First-principles data

monoclinic ordered SnGe1.5Si0.5N4 in No. 5, +3.6% biaxial strain in (001), no Poisson relaxation by PBE0@PBE → theoretical band gap 2.3 eV
cubic chromium ditelluride (CrTe2) in No. 205 by rev-vdW-DF2 → theoretical band gap 0.0 eV
monoclinic MgPdTe4 in No. 14, -0.5% isotropic strain within the (010) plane by DFT (r2SCAN) → theoretical band gap 0.0 eV
tetragonal tungsten disilicide, -1.5% isotropic strain within the (100) plane by revPBE → theoretical band gap 0.0 eV [measured: WSi2 (hexagonal, P6222): band gap = 0.4 eV (film, resistivity vs temperature)]